DFT results

r2SCAN ΔSCF run on MIM structure with a monoclinic HfO2(010) dielectric and TiN(001) electrodes, O atom (bonded to 3 Hf at 2.10 to 2.45 Å and 1 La at 2.29 Å; bonded to the added La; 3.2 Å into the monoclinic HfO2(010) from the electrode's outer plane) at La on Ti's site (1.0 Å outside the electrode's outer plane) in a stack (remark: atoms' shifts narrowly missed their lab check; one small model of the interface; the stack has a lower, rebuilt form; includes a wider rearrangement of the stack; the oxide's binding energies are probably too high) finished: core-level O 1s binding energy (from the Fermi level, calibrated to one measured line) = 530.80 eV
r2SCAN+rVV10 with HSE06 band edges run on ordered Mg0.75Cd0.25Te (P-43m, cubic), Pd(i), ordered compound, μi set to the pure elements (remark: a lower state may be missing; not checked against measurements) finished: formation energy with Fermi level in mid gap = 0.72 eV, most stable charge with Fermi level in mid gap = 0.00 e